First-principles data

| crystal | space group | case | functional | calculated bandgap energy [eV] |
|---|---|---|---|---|
| V-Pd compound V8Pd | I4/mmm | under an applied pressure of 1.5 GPa | r²SCAN | 0.00 |
| Zn3Se2Te | P3m1 | - | PBEsol | 0.47 |
| ordered In0.2Al0.8Sb0.2As0.8 | R3m | +1% biaxial strain in (11-20), no Poisson relaxation | r2SCAN+rVV10 | 0.87 |
| AgZn3InS5 (silver zinc indium sulfide) | P1 | under an applied pressure of 2 GPa | HSE06 | 2.53 |
| MnAs2 (manganese arsenide) | Pnnm | - | N12-SX | 0.00 |
| Na2BF5 | I41/amd | - | DSH | 13.80 |
| TaMoCN | Pmn21 | on the lattice of TaNbCN | HSE06 | 0.00 |
| PbGe2Si5 | R3m | - | HSE06 | 0.00 |
| MgLuNS | P4/mmm | at the lattice parameters of MgScNS | WC | 0.38 |
| Hf-Pd-Ag-Sn compound HfPdAgSn | F-43m | at the lattice parameters of HfPdAgAl | PBEsol | 0.00 |
| CaRuO4 (calcium ruthenium oxide) | I41/a | -1% isotropic strain within the (001) plane | vdW-DF-cx | 0.00 |
| TaWGe (tantalum tungsten germanide) | P4/nmm | at the lattice parameters of TaVGe | LDA | 0.00 |